Q: What does r²SCAN give for Mg2MoO5 in C2/m, No. 12?
A: The net magnetic moment μ is 0.00 μB per atom.